According to r2SCAN+rVV10, Bi2Te3 in Fmm2 has an axial strain εa (%) at a volume strain of 1% of 0.14, a percentage b-axis strain at 1% volumetric strain of 0.55 and a percent c-axis strain at 1% volumetric strain of 0.31.
At the r2SCAN+rVV10 and HSE06 level, MgMnSe2 in P-4m2 shows a wavenumber ν̃ of the most intense IR line of 275 cm⁻¹, a band strength A of the most intense IR absorption of 359 km/mol, a summed IR intensity ΣI_IR of 908 km/mol and a max. polar LO freq. of 340 cm⁻¹.